Calculations on rhombohedral Pb2STe(11-20) (R-3m) (6.7 Å thick film) with r2SCAN meta-GGA yield an ionization potential of 4.46 eV.
With PBE0@PBE, we obtain for a 2D sheet of orthorhombic PbSnO2 (Imma) (2-layer) a theoretical band gap of 2.81 eV.
Calculations on monoclinic Pb5S4Se (C2/m) with GGA-PBE (remark: doubtful) yield a hole mass (harmonic mean over directions) of 0.144 m_e.
With GGA-PBEsol, we obtain for trigonal Sn2SiGe3(11-20) (P3m1) (4.2 Å thick hydrogen-passivated film) a distance between the film's outermost nuclei other than H of 2.230 Å and a shortest distance between two atoms other than H of 2.385 Å.
Calculations on tetragonal TiNiSi4 (P4/mmm) with GGA-PBEsol yield a volume of 14.4 Å³/atom.
With CHGNet 0.3.0 (machine-learned potential), we obtain for Mg3Al (P63/mmc) a volume of 20.8 Å³/atom.
With r2SCAN meta-GGA, we obtain for tetragonal CaCdF4 (P4/mmm) (remark: doubtful: it includes the strain energy of another functional's geometry) an energy of mixing from CaF2 and CdF2 in the Fm-3m structure of 2.302 meV/atom.
In the lab, Si0.5Ge0.5 (alloy, amorphous) shows an optical gap of 1.45 eV (film, hydrogenated a-Si,Ge:H, about 50 at.% Ge, glow discharge, Tauc plot). With HSE06@PBE, we obtain for wurtzite SiGe(11-20) (11.9 Å thick hydrogen-passivated film) a theoretical band gap of 1.74 eV.
With GGA-PBE, we obtain for the neutral zinc vacancy (next to 4 S) in orthorhombic BeZn2S2Te (Imm2) (30-site supercell) a theoretical widest gap near the Fermi level of 1.711 eV and a theoretical gap between filled and empty levels of 0.000 eV.
Calculations on ZrTiSn2Se8 (P2/m) with PBE+D3(BJ) yield a mean spacing of the layers of 5.916 Å.
With GGA-PBEsol, we obtain for the neutral oxygen vacancy (4-fold site) in tetragonal SrTiO3 (40-site supercell) (remark: doubtful) a net spin moment of the cell of 0.399 μB and a largest spin moment on one atom of 0.077 μB.
Calculations on a neutral C vacancy in C (Fd-3m) (32-atom cell) with GGA-PBE yield a net spin moment of the cell of 2 μB and a largest spin moment on one atom of 0.202 μB.
Measurements on TiSi2 (Fddd) find a work function of 3.95 eV. Calculations on C49 TiSi2(001) (7.1 Å thick film) with GGA-PBEsol yield a work function of 4.49 eV.
With GGA-PBE, we obtain for a neutral interstitial oxygen atom in cubic Al (Fm-3m) (27-site supercell) a largest shift of a host atom of 0.140 Å.
With PET-OMAD-S+D3(BJ) (machine-learned potential), we obtain for monoclinic InGaPAs (Cm) a volume of 23.3 Å³/atom.
With HSE06 hybrid DFT, we obtain for trigonal K2PtSi2(11-20) (P-3m1) (5.7 Å thick film) an ionization potential of 3.19 eV.